Simulation summary

rhombohedral YIn3Se4 in R-3m, rhombohedral / r²SCAN+rVV10 / 4d-projected electron count per Y site in the occupied bands 1.8 / 5s-projected electron count per In site in the occupied bands 1.6 / VBM-referenced center of mass of the occupied In 5s partial DOS -4.50 eV / 5p-projected electron count per In site in the occupied bands 1.2 / 4p-projected electron count per Se site in the occupied bands 4.6 / VBM-referenced center of mass of the occupied Se 4p partial DOS -3.53 eV
Sr2EuCu2GaO7 in Ima2 / r²SCAN shifted to the HSE06 gap / RI (long-wavelength limit) 2.22 / electronic dielectric constant 4.93 / optical constant n at 589 nm 2.45 / Δn (long-wavelength limit) 0.394 / birefringence Δn at 589 nm 0.614 / direct absorption onset at α = 1 μm⁻¹ 2.61 eV
monoclinic LiSrGdS3 in C2/m, monoclinic / r²SCAN shifted to the HSE06 gap / RI (long-wavelength limit) 2.26 / electronic dielectric constant 5.12 / optical constant n at 589 nm 2.38 / Δn (long-wavelength limit) 0.055 / birefringence Δn at 589 nm 0.068 / direct absorption onset at α = 1 μm⁻¹ 3.01 eV
tetragonal Pd7InBi2P2 in I4/mmm, tetragonal / r2SCAN / K_0 116 GPa